Ba3PtO4 [I4/mmm]; RS-DDH; theoretical minimum vertical band gap 3.382 eV
Al2BNP2 [Cm]; r2SCAN meta-GGA; harmonic average of the effective mass of holes over crystal directions 0.393 m0
Sc6YGaO12 [R-3]; SevenNet-l3i5+D3(BJ) (machine-learned potential); E_f -3.38 eV per atom
Al4As5Sc [I-4]; AM05 (remark: doubtful); harmonic average of the effective mass of holes over crystal directions 0.543 m0
TaNbCuAl3 [R3m]; GGA-PBEsol; bulk modulus K 167 GPa
Al4Co2Rh [R-3m]; GGA-PBEsol; bulk modulus K 161 GPa
BaPbTi3O8 [Cm]; GGA-PBEsol; cell volume per atom 14.1 Å³ per atom
Mn3O8V2 [P-1], cell parameters taken from Zn3V2O8; MS0; total magnetic moment per atom 1.15 Bohr magnetons per atom
SZn [P63mc]; HSE06 hybrid DFT; theoretical E_g 3.41 eV; vs measured: SZn (β, zincblende, F-43m): band gap = 3.84 eV
Mg2TaTi [P4/mmm]; GGA-PBEsol; cell volume per atom 18.6 Å³ per atom
BrFOSn2 [Cmme]; DSH (remark: doubtful: the cell's symmetry or starting geometry may have kept it from a lower structure); theoretical E_g 2.91 eV
Br3Cl2Cs2ITh [Fmm2]; GGA-PBEsol; cell volume per atom 38.8 Å³ per atom
Sc2RuIr [Fm-3m]; TPSS; cell volume per atom 16.4 Å³ per atom
Cd5S3Te2 [I-4m2], -2.25% uniaxial strain along [001], other dimensions held; rev-vdW-DF2; E(ε) − E(0) 2.503 meV atom⁻¹; uniaxial tensile stress (negative in compression) -1.217 GPa
ordered Ga0.75Al0.25P0.5Sb0.5 [Cmm2]; PET-OMAD-S (machine-learned potential); G_H 33.71 GPa; Hill-averaged Young's modulus 85.65 GPa; Poisson's ratio ν_H in the Hill approximation 0.270; empirically estimated Vickers hardness 5.090 GPa; longitudinal sound velocity v_l (polycrystalline) 4.793 km s⁻¹; v_t (polycrystal) 2.689 km s⁻¹
ordered Mg0.25Cd0.75Te [P3m1]; PET-OMat-S (machine-learned potential); cell volume per atom 35.9 Å³ per atom
N6Ta5V [P-6]; GGA-PBEsol; E_f -1.29 eV per atom
Al2GaLaPd [Imm2]; HSE06 hybrid DFT; theoretical E_g 0.00 eV
S2Te2VW [P3m1]; r2SCAN+rVV10; cell volume per atom 21.7 Å³ per atom
B4InPSb4 [I-4]; PET-OMAD-S (machine-learned potential); cell volume per atom 18.6 Å³ per atom
AuCsS3 [C2/c]; PET-OMat-S (machine-learned potential); lowest Γ-point phonon frequency excluding acoustic modes (imaginary reported as negative) 15.84 cm-1
Cl6LiRu [P-1]; PET-OMat-S (machine-learned potential); G_H 6.93 GPa; Hill-averaged Young's modulus 17.63 GPa; Poisson's ratio ν_H in the Hill approximation 0.272; longitudinal sound velocity v_l (polycrystalline) 2.816 km s⁻¹; v_t (polycrystal) 1.576 km s⁻¹; θ_D^el 181.4 K
Si3Ti2V [Amm2], (100) plane strained biaxially by +1.6%; HSE06 hybrid DFT; lowest Γ-point phonon frequency excluding acoustic modes (imaginary reported as negative) 161.7 cm-1
AlNi2 [Cmc21]; r2SCAN+rVV10; cell volume per atom 11.5 Å³ per atom
CoGaMoRh5 [Pmmm]; SevenNet-l3i5 (machine-learned potential); G_H 79.09 GPa; Hill-averaged Young's modulus 214.3 GPa; largest normal-mode wavenumber at the simulation cell's Brillouin-zone center 229.2 cm-1; MoRh6Ga–MoCo6Ga mixing energy (P4/mmm endmembers as reference) -5.370 meV atom⁻¹; Poisson's ratio ν_H in the Hill approximation 0.355; longitudinal sound velocity v_l (polycrystalline) 5.654 km s⁻¹
CuMgTiZn [F-43m]; HISS; lowest Γ-point phonon frequency excluding acoustic modes (imaginary reported as negative) 129.5 cm-1
InS5ScTe [P1]; GGA-PBEsol; lowest Γ-point phonon frequency excluding acoustic modes (imaginary reported as negative) 41.39 cm-1; average electronic part of the relative permittivity 6.945; mean long-wavelength refractive index 2.635
ordered Cd0.2Zn0.8Se0.2Te0.8 [Imm2]; GGA-PBEsol; θ_D^el 216.4 K
Se2Ta [R-3m]; r2SCAN+D3(BJ); lowest Γ-point phonon frequency excluding acoustic modes (imaginary reported as negative) 152.4 cm-1
B4InP4Sb [I-4]; GGA-PBEsol; v_t (polycrystal) 4.626 km s⁻¹; θ_D^el 619.0 K
B2NP [P-4m2]; PET-OMat-S (machine-learned potential); G_H 195.3 GPa; Hill-averaged Young's modulus 454.5 GPa; C11 475.3 GPa; C12 63.50 GPa; C13 117.1 GPa; C33 484.2 GPa
ordered Hg0.4Zn0.6S0.6Te0.4 [Cm]; HSE06 hybrid DFT; E_f -0.56 eV per atom